DFT results

Cu2SiTe3 (Cc) | r2SCAN | density 5.73 g/cm³ | energy above competing phases 23 meV/atom | cohesive energy 3.32 eV/atom; vs experiment: Cu2SiTe3 (cubic or tetragonal): density 5.47 g/cm³ (300 K)